Calculated properties

compound; space group; system; theory; remark; result
HfO2; Pca21; O_i, total magnetic moment 1 μB for q = -1 and 0 μB for q = -2; HISS; "one charge is never the lowest (negative U); such values missed their lab check"; "vertical emission energy if radiative (electron capture at charge -1) 2.62 eV; vertical photoionization energy (electron release from charge -2) 6.29 eV; vertical emission energy if radiative (hole capture at charge -2) 0.68 eV; vertical photoionization energy (hole release from charge -1) 4.35 eV"
ordered Hf0.5Zr0.5O2; Pc; V_O–V_O pair, Hf2Zr1-coordinated O site (⟨d⟩ 2.11 Å) and Hf2Zr2-coordinated O site (⟨d⟩ 2.19 Å), net magnetization 1 μB at charge -1, 0 μB at charge -2, charge -1 in a metastable form; DD-r2SCAN; "one charge is never the lowest (negative U); the host also self-traps holes; such values missed their lab check"; "vertical emission energy if radiative (hole capture at charge -2) 4.56 eV; vertical photoionization energy (hole release from charge -1) 6.07 eV"
baddeleyite (ZrO2); -; Ti_Zr, total magnetic moment 1 μB for q = +1 and 0 μB for q = 0; DD-r2SCAN; "the same atoms are lower as another defect; such values missed their lab check"; vertical emission energy if radiative (electron capture at charge +1) 3.76 eV
rutile TiO2; -; Ir_Ti, total magnetic moment 2 μB for q = +1 and 1 μB for q = 0; HSE06 hybrid DFT; "depends on the cell's size; the host also self-traps holes; such energies were too low in their lab check"; "vertical emission energy if radiative (hole capture at charge 0) 0.82 eV; vertical photoionization energy (hole release from charge +1) 2.25 eV"
sapphire (Al2O3); -; Cu_i, total magnetic moment 1 μB for q = +2 and 0 μB for q = +1; HSE06 hybrid DFT; such energies were too low in their lab check; "vertical emission energy if radiative (electron capture at charge +2) 3.77 eV; vertical photoionization energy (electron release from charge +1) 6.74 eV; vertical emission energy if radiative (hole capture at charge +1) 1.37 eV; vertical photoionization energy (hole release from charge +2) 4.34 eV"
monoclinic Ga2O3; -; H_i–V_Ga pair, Ga sublattice position coordinated by 4 O atoms, mean separation 1.84 Å, total spin magnetization 1 μB (charge state -1), 0 μB (charge state -2), metastable state of the -2 defect; DD-r2SCAN; "the host also self-traps holes; such values missed their lab check"; "vertical emission energy if radiative (hole capture at charge -2) 1.74 eV; vertical photoionization energy (hole release from charge -1) 4.45 eV"
C; Fd-3m; Cl on C's site, net spin 2 μB at charge +1 and 3 μB at charge 0; HSE06 hybrid DFT; "the spin is unsure; such energies were too low in their lab check"; "vertical emission energy if radiative (electron capture at charge +1) 1.79 eV; vertical photoionization energy (electron release from charge 0) 3.35 eV; vertical emission energy if radiative (hole capture at charge 0) 1.94 eV; vertical photoionization energy (hole release from charge +1) 3.50 eV"
AlN; -; Mg_Al, total magnetic moment 1 μB for q = 0 and 0 μB for q = -1; DD-r2SCAN; such values missed their lab check; "vertical emission energy if radiative (electron capture at charge 0) 4.55 eV; vertical photoionization energy (electron release from charge -1) 6.21 eV; vertical emission energy if radiative (hole capture at charge -1) 0.44 eV; vertical photoionization energy (hole release from charge 0) 2.10 eV"
3C-SiC; -; Si_i, total magnetic moment 1 μB for q = +1 and 0 μB for q = 0; DD-r2SCAN; "one charge is never the lowest (negative U); such values missed their lab check"; "vertical emission energy if radiative (electron capture at charge +1) 0.59 eV; vertical photoionization energy (electron release from charge 0) 1.22 eV; vertical emission energy if radiative (hole capture at charge 0) 1.38 eV; vertical photoionization energy (hole release from charge +1) 2.02 eV"
alpha-quartz SiO2; -; P_Si–Mg_Si pair, total magnetic moment 1 μB for q = 0 and 0 μB for q = -1; r2SCAN meta-GGA; such energies were too low in their lab check; "vertical emission energy if radiative (electron capture at charge 0) 4.18 eV; vertical photoionization energy (electron release from charge -1) 5.70 eV; vertical emission energy if radiative (hole capture at charge -1) 0.91 eV; vertical photoionization energy (hole release from charge 0) 2.43 eV"
Si; -; C_i–Pt_Si pair, total magnetic moment 0 μB for q = 0 and 1 μB for q = -1, metastable configuration at q = 0; r2SCAN meta-GGA; "the same atoms are lower as another defect; a lower electronic state was found; such energies were too low in their lab check"; "vertical emission energy if radiative (electron capture at charge 0) 0.21 eV; vertical photoionization energy (electron release from charge -1) 0.69 eV; vertical emission energy if radiative (hole capture at charge -1) 0.09 eV; vertical photoionization energy (hole release from charge 0) 0.56 eV"
β-Si3N4; P63/m; C_Si–Al_Si pair, total magnetic moment 1 μB for q = 0 and 0 μB for q = -1, metastable configuration at q = 0; DD-r2SCAN; such values missed their lab check; "vertical emission energy if radiative (electron capture at charge 0) 4.47 eV; vertical photoionization energy (electron release from charge -1) 6.39 eV; vertical emission energy if radiative (hole capture at charge -1) 0.56 eV; vertical photoionization energy (hole release from charge 0) 2.48 eV"